DFT-r2SCAN predicts that an O_i⁰ center in ZrTa2AlC2 (P6_3/mmc) (48-atom simulation cell) (remark: doubtful: the average over energy may be far from the value at the Fermi level itself, and can even change the other way) has an electronic density of states near the Fermi level (within about 0.4 eV) of 0.264 states/eV per atom. HISS gives the (100) surface of BaCu2Sb2 (P4/nmm) (9.3 Å slab) a computed energy gap of 0.0 eV. HSE06+D3(BJ) predicts that an I_Se center (site 1 of 3) in ZrSn4S7Se3 (P3m1) (site fraction 1/9) (remark: doubtful) has a computed widest band gap in the vicinity of the Fermi level of 0.931 eV, a total spin magnetic moment of the cell of 0.500 μB and a maximum site-projected spin moment of 0.054 μB. DFT-HSE06 predicts that a Cu_i⁰ center in Sr2NH (strontium nitride hydride) (R-3m) (28-atom simulation cell) has a computed widest band gap in the vicinity of the Fermi level of 1.017 eV, a computed occupied-unoccupied gap of 1.017 eV, a total spin magnetic moment of the cell of 1 μB and a maximum site-projected spin moment of 0.072 μB. N12-SX predicts that a V_O⁰ center (site 3 of 3) in ordered Ba0.5Ca0.5HfO3 (Imm2) (30-atom simulation cell) has a computed widest band gap in the vicinity of the Fermi level of 3.590 eV and a computed occupied-unoccupied gap of 2.076 eV. DFT-HSE06 gives a slab cut parallel to the (110) plane of ThSb (thorium monoantimonide) (≈11 Å thick, Th → La substitution at the outermost Th sites) a vacuum work function of 3.7 eV. SOGGA predicts that Al11InSb12 (Cm) (remark: doubtful: it includes the strain energy of another functional's geometry) has an enthalpy of formation of 0.0 eV per atom. DFT-HSE06 predicts that ordered Sc0.25Ga0.25Al0.5N (Cmmm) has a computed widest band gap in the vicinity of the Fermi level of 3.472 eV and a computed occupied-unoccupied gap of 3.472 eV. rVV10 gives a sheet of MoVSe2Te2 (Pm) (1 layer) an electronic density of states near the Fermi level (within about 0.2 eV) of 0.603 states/eV per atom, a spin polarization ratio near the Fermi energy of -24.33 % and a maximum site-projected spin moment of 0.712 μB. PET-MAD-S 1.6 (machine-learned potential) gives TiVSn (I4/mmm) (remark: without LO-TO splitting) a highest Γ-point phonon frequency of 284 cm⁻¹. DFT-PBEsol predicts that FeCo5Pt6 (P4/mmm) has an a-axis lattice constant of 2.660 angstrom and a lattice constant c of 22.07 angstrom. DFT-r2SCAN gives a H_i⁰ center in IrCo6Ni (P-6m2) (24-atom simulation cell, with respect to the elemental phases) an E_f of 0.2 eV. GW (G₀W₀@r2SCAN) gives Sr3WO6 (tristrontium tungstate) (P2_1/c) a computed widest band gap in the vicinity of the Fermi level of 4.988 eV and a computed occupied-unoccupied gap of 4.988 eV. DFT-r2SCAN predicts that a Zr_Nb center (8-fold site) in Nb5W4 (I4/mmm) (site fraction 1/15) has an energy of substitution of 0.6 eV. PBEsol+DMFT predicts that the (110) surface of MgScHfFe (P4mm) (10.8 Å slab) has a computed energy gap of 0.0 eV. rVV10 predicts that a Sb_Hg center in hexagonal mercuric oxide (site fraction 1/12) has an energy of substitution of -1.2 eV. DFT-PBEsol gives a Se_Br center in Cs2SnBr2Cl4 (I4/mmm) (site fraction 1/8) an energy of substitution of 2.5 eV. DFT-HSE06 gives the (010) surface of Hf2S3 (C2/m) (5.3 Å slab) a vacuum work function of 4.3 eV. DFT-HSE06 gives the (10-11) surface of La4ZnAl2 (R-3m) (8.9 Å film) an electronic density of states near the Fermi level (within about 0.2 eV) of 0.668 states/eV per atom. HSEsol gives a 2D sheet of BiSF (remark: doubtful) an electron affinity (EA) of 4.9 eV. PET-OMat-S (machine-learned potential) predicts that MoSi3C4 (Cm) has a bulk elastic modulus of 198 GPa. DFT-HSE06 gives an As_Se center (next to 1 Nb and 2 Ti) in a sheet of Nb2TiSe6 (site fraction 1/18) an electronic density of states near the Fermi level (within about 0.4 eV) of 0.339 states/eV per atom. BEEF-vdW predicts that Ca2Ru2O7 (Imma) (remark: doubtful) has an electronic density of states near the Fermi level (within about 0.4 eV) of 0.414 states/eV per atom, a spin polarization ratio near the Fermi energy of 12.79 % and a maximum site-projected spin moment of 1.484 μB. DFT-HSE06 predicts that Li2RaSnSe4 (I-42m) has a V/N of 28 Å3/atom.